DFT results

Calculations on AuAgBaGeSe4 (space group #5) with r2SCAN+rVV10 yield a distance to the next valence band of 1.51 eV.
Calculations on NpAgRbCl6 (space group #163) with r2SCAN+U yield a magnetic moment of 0.33 μB per atom.
With r2SCAN+SOC, we obtain for Na2SeO4 (space group #63) a r2SCAN gap with the coupling of 4.32 eV.
With r2SCAN meta-GGA, we obtain for shandite-type Pb2Pd3S2 an electrons per atom (filled shells, Pd 4d) of 9.2, a band centre from the Fermi level (filled shells, Pd 4d) of -3.02 eV, an electrons per atom (filled shells, Pb 6s) of 1.8, a band centre from the Fermi level (filled shells, Pb 6s) of -8.20 eV, an electrons per atom (filled shells, Pb 6p) of 1.9 and a band centre from the Fermi level (filled shells, Pb 6p) of -3.32 eV.
Calculations on C18H11BF5NO (space group #2) with r2SCAN+rVV10 yield an electrons per atom (filled shells, C 2p) of 2.7, a band centre from the valence band top (filled shells, C 2p) of -5.21 eV, an electrons per atom (filled shells, H 1s) of 0.7, a band centre from the valence band top (filled shells, H 1s) of -6.05 eV, an electrons per atom (filled shells, B 2p) of 1.0 and a band centre from the valence band top (filled shells, B 2p) of -7.34 eV.
With r2SCAN meta-GGA, we obtain for BeNd2BaO5 (space group #14) an electron effective mass of 1.30 electron masses.
With r2SCAN+rVV10 shifted to the HSE06 gap, we obtain for BiAgP2S6 (space group #2) a refractive index at long wavelengths of 2.77, an electronic permittivity of 7.68, a refractive index at 589 nm of 3.04, a birefringence at long wavelengths of 0.155, a birefringence at 589 nm of 0.198 and an onset of direct absorption at 1 per μm of 2.54 eV.
With r2SCAN+U+rVV10, we obtain for VPbCsBr6 (space group #5) an electron effective mass of 17.00 electron masses.